Computed values

rVV10 run on ordered Ta₀.₅Nb₀.₅O₂ [Pmmm], -0.5% strain applied along the [010] axis finished: D(E) averaged from about 0.4 eV below to about 0.4 eV above E_F = 0.428 states/eV per atom
HSE run on Cu₂BiSbO₄ [P2₁/m] finished: calculated smallest direct gap = 1.517 eV
PET-OMat-S (machine-learned potential) run on Fe₂PdCu [P3m1] finished: lowest zone-center optical phonon frequency (negative if imaginary) = -83.20 cm^-1
PET-MAD-S 1.6 (machine-learned potential) run on GeGa₂Te₄ [I-4m2] (remark: without LO-TO splitting) finished: highest optical phonon frequency at Γ = 203 cm^-1
PBE+U run on Ca₂NiSn₂O₇ [P-42₁m] finished: magnetic moment per atom = 0.00 μB per atom
SCAN run on In₃AsSb₂ [I-4m2] finished: atomic volume = 32.5 Å³/atom
HSE run on 2H-CuInO2 [P63/mmc] finished: calculated energy gap = 1.67 eV
MACE-MPA-0 (machine-learned potential) run on Nb₃TiO₈ [Cmmm], -4.5% strain applied along the [010] axis finished: strain energy per atom = 25.20 meV/atom, uniaxial stress (tension positive) = -14.42 GPa
optB86b-vdW run on ZrTaTi₂Si₄ [Pmmm], under 8 GPa finished: D(E) averaged from about 0.2 eV below to about 0.2 eV above E_F = 0.516 states/eV per atom
PBE+D3(BJ) run on TiSSe [P3m1] finished: atomic volume = 19.4 Å³/atom
r²SCAN+rVV10 run on Pb2SiC [P-6m2] (remark: doubtful: two programs disagree under rev-vdW-DF2) finished: unit-cell parameter c = 7.345 Å
GGA-PBEsol run on NbMoCSi [P3m1], ordering with P3m1 symmetry, 14% of pairs unlike finished: calculated energy gap = 0.00 eV
GGA-PBEsol run on YAl₇N₈ [P4/mmm], under 1.5 GPa finished: calculated smallest direct gap = 0.296 eV
GGA-PBE run on ZrPtS₄, two-dimensional crystal finished: ionization potential = 6.09 eV
PBE+U run on Ba2NiNbO6 [Fm-3m] finished: ΔE_f = -2.71 eV per atom
WC run on InGaAsBi [Cm] (remark: doubtful) finished: D(E) averaged from about 0.2 eV below to about 0.2 eV above E_F = 0.060 states/eV per atom
r²SCAN run on LiCa3MgB3N6 [R-3m], +1.2% biaxial strain in the (0001) plane finished: calculated energy gap = 2.58 eV
PBE+U run on MnPdF₄ [I4/mcm] finished: lattice parameter a = 5.389 Å, unit-cell parameter c = 10.54 Å
GGA-PBE run on TiVO₄ [I-4m2] (remark: doubtful: it includes the strain energy of another functional's geometry) finished: ΔE_f = -2.64 eV per atom
r²SCAN+rVV10 run on WMoS₂Te₂ [P-6m2] (remark: doubtful) finished: Voigt–Reuss–Hill shear modulus = 26.11 GPa, isotropic Young's modulus in the Voigt–Reuss–Hill (VRH) scheme = 66.11 GPa, second-order elastic constant C11 = 130.8 GPa, second-order elastic constant C12 = 65.72 GPa, second-order elastic constant C13 = 14.23 GPa, second-order elastic constant C33 = 48.90 GPa
r²SCAN run on ordered PtSi₀.₂₅Ge₀.₇₅ [Pm], (100)-plane biaxial strain: +1%, cell clamped out of plane finished: D(E) averaged from about 0.2 eV below to about 0.2 eV above E_F = 0.234 states/eV per atom
GGA-PBE run on Hg2Sn2SeTe3 [P4/mmm] finished: atomic volume = 29.7 Å³/atom
PW91 run on TiBi₂AlO₆ [R3] finished: D(E) averaged from about 0.2 eV below to about 0.2 eV above E_F = 0.356 states/eV per atom
rVV10 run on YCl [P-3m1] (remark: doubtful: the cell is unstable against strain in DFT) finished: second-order elastic constant C44 = 6.36 GPa, Poisson's ratio (Voigt–Reuss–Hill average) = 0.373
GFN1-xTB (tight binding) run on bcc W finished: Voigt–Reuss–Hill shear modulus = 140.6 GPa, isotropic Young's modulus in the Voigt–Reuss–Hill (VRH) scheme = 361.8 GPa, second-order elastic constant C11 = 424.7 GPa, second-order elastic constant C12 = 212.7 GPa, second-order elastic constant C44 = 169.8 GPa, Poisson's ratio (Voigt–Reuss–Hill average) = 0.287; vs experiment: shear modulus = 160 GPa (298 K, annealed), Young's modulus = 411 GPa (bcc), C11 = 501 GPa (bcc, single crystal, 298 K), C12 = 198 GPa (bcc, single crystal, 298 K), C44 = 151 GPa (bcc, single crystal, 298 K), Poisson's ratio = 0.27 (298 K, typical handbook value, wrought metal)
PET-OMat-S (machine-learned potential) run on InAlSb2 [R3m], +4.5% shear strain between [11-20] and [0001] finished: strain energy per atom = 4.109 meV/atom, shear stress τ = 0.875 GPa
GGA-PBE run on YTaO₄ [P-4m2] finished: hole effective mass (harmonic mean over directions) = 1.413 m_0
MACE-MPA-0 (machine-learned potential) run on LiAgSe [F-43m] finished: Voigt–Reuss–Hill shear modulus = 14.52 GPa, isotropic Young's modulus in the Voigt–Reuss–Hill (VRH) scheme = 39.17 GPa, second-order elastic constant C11 = 61.06 GPa, second-order elastic constant C12 = 34.31 GPa, second-order elastic constant C44 = 15.34 GPa, Poisson's ratio (Voigt–Reuss–Hill average) = 0.349
r²SCAN+rVV10 run on TiSnS₃Se [P3m1] (remark: without LO-TO splitting) finished: highest optical phonon frequency at Γ = 370 cm^-1
GGA-PBEsol run on Ba2BiTaO6 [R-3], -1.5% biaxial strain in the (10-10) plane finished: strain energy per atom = 3.561 meV/atom, mean biaxial stress (tension positive) = -2.684 GPa
GGA-PBEsol run on PbVN₂ [R-3m], under 12 GPa finished: D(E) averaged from about 0.2 eV below to about 0.2 eV above E_F = 0.396 states/eV per atom, average band velocity magnitude at E_F = 4.100 10⁵ m/s
MACE-MPA-0 (machine-learned potential) run on NbTeF₂ [P4/mmm], (001) in-plane biaxial strain of +1.2% finished: strain energy per atom = 4.331 meV/atom, mean biaxial stress (tension positive) = 2.469 GPa